DFT results

With PW91, we obtain for gallium antimonide-I an enthalpy of formation of -0.18 eV atom⁻¹. In experiments on it, the formation enthalpy is -9.9 kcal/mol (298 K). With DFT (PBEsol), we obtain for Ir2Pd (space group I4/mmm) (-1.6% biaxial strain in the (001) plane) a V/N of 14.0 Å³ per atom. Calculations on silica (space group I4_1/amd) with non-SCC DFTB (tight binding) yield a frequency of the lowest Γ-point optical mode (negative values denote imaginary frequencies) of 389.7 cm^-1. Calculations on ordered Ga0.5Al0.5N (space group P3m1) (-2% biaxial strain in the (0001) plane) with HSE06@PBE yield a calculated Eg of 4.32 eV. Calculations on MgPbHfTiO6 (space group Amm2) (at 6 GPa) with DFT (PBEsol) yield an electron effective mass m* of 0.86 m0. Calculations on Mg2GaAl3O8 (space group Cm) (+1.5% uniaxial strain along [010], other dimensions held) with PBE0@PBE yield a calculated Eg of 5.71 eV. With r2SCAN meta-GGA, we obtain for strontium titanate (space group Amm2) a calculated Eg^dir of 2.631 eV. Measurements on SrTiO3 (cubic perovskite, Pm-3m) find a smallest direct gap of 3.75 eV. With DFT (PBEsol), we obtain for ScIn3Al2N6 (space group Cm) (+3.6% shear strain between [100] and [010]) an E_strain of 3.171 meV atom⁻¹ and a τ_shear of 2.097 GPa. Calculations on ZnAuH2 (space group P4/mmm) with DFT-LDA (remark: doubtful: it includes the strain energy of another functional's geometry) yield an enthalpy of formation of 0.50 eV atom⁻¹. Calculations on a two-dimensional crystal of GaIn2Te3 with HSE06@PBE yield an E_vac − E_VBM of 5.71 eV. Calculations on ordered Ni3Ge0.5Si0.5 (space group P4/mmm) (-3% biaxial strain in the (001) plane, other dimensions held) with DFT (PBEsol) (remark: doubtful) yield a density of states within about 0.2 eV of the Fermi energy of 0.426 states/eV per atom. With DFT (PBEsol), we obtain for PtCdH6 (space group R-3) (at 6 GPa) an electron effective mass m* of 0.42 m0. With DFT-LDA, we obtain for ordered Ga0.5Al0.5Sb (space group P-4m2) (+2% uniaxial strain along [110]) (remark: without LO-TO splitting) a highest Γ-point phonon frequency of 330 cm^-1. With DFT-LDA, we obtain for CuMgAsBr (space group P4/mmm) an enthalpy of formation of -0.37 eV atom⁻¹. Calculations on VTiC2 (space group P4/mmm) with PET-MAD-S 1.6 (machine-learned potential) yield a single-crystal elastic constant C44 of 140.8 GPa, a VRH Poisson's ratio of 0.198, a polycrystalline longitudinal elastic wave velocity vl of 9.169 km/s, a transverse elastic wave velocity in the polycrystal of 5.627 km/s and a Debye temperature derived from elastic moduli of 870.3 K. Calculations on Cd3ZnS4 (space group P3m1) (-1.2% biaxial strain in the (0001) plane) with DFT-LDA yield a perpendicular strain ε⊥ along the (0001) normal of 1.010 %.